{"formula": "a (111) superlattice of perovskite SrTiO3 and SrSnO3", "case": "2 and 2 cation planes in turn, stress-free, space group Pc, pseudocubic axes a ≤ b ≤ c, single domain at 0 K and fixed strain", "xc": "LDA", "remark": "the same calculation in r2SCAN+rVV10 missed its lab check; omits the quantum motion that keeps real SrTiO3 non-polar", "mean static permittivity": 47.2, "static permittivity normal to the layers": 31.7, "static permittivity along a": 45.7, "static permittivity along b": 47.9, "static permittivity along c": 47.9}
{"formula": "Sr-substituted polar orthorhombic Hf0.5Zr0.5O2 with Sr on 6.25% of cation sites and 3.12% of the O sites vacant to compensate it", "case": "(111) layer biaxially strained by -2%, one Hf15Zr15Sr2O62 quasirandom cell, no configurational averaging", "xc": "GGA-PBEsol", "remark": "not checked against measurements", "mean static permittivity (at fixed strain)": 25.6, "static permittivity normal to the film (at fixed strain)": 28.3, "mean optical permittivity": 5.19, "static permittivity along the long axis a (at fixed strain)": 21.6, "static permittivity along b (at fixed strain)": 24.7, "static permittivity along the polar axis c (at fixed strain)": 30.5}
{"formula": "Gd-substituted polar orthorhombic ZrO2 with Gd on 6.25% of cation sites and 1.56% of the O sites vacant to compensate it", "case": "zero stress, one Zr30Gd2O63 special quasirandom structure (SQS)", "xc": "HSE06", "mean static permittivity (at fixed strain)": 26.2, "static permittivity along the long axis a (at fixed strain)": 20.9, "static permittivity along b (at fixed strain)": 26.8, "static permittivity along the polar axis c (at fixed strain)": 30.7}
{"formula": "t-Hf0.5Zr0.5O2 (space group P42/nmc) co-doped with 6.25% La and 3.12% Ce on cation sites plus 1.56% compensating V_O per O site", "case": "zero stress, one Zr15Hf14La2CeO63 special quasirandom structure (SQS)", "xc": "r²SCAN", "remark": "the same calculation in r2SCAN+rVV10 missed its lab check", "mean static permittivity (at fixed strain)": 52.8, "lowest principal static permittivity (at fixed strain)": 23.2, "middle principal static permittivity (at fixed strain)": 55.9, "highest principal static permittivity (at fixed strain)": 79.3}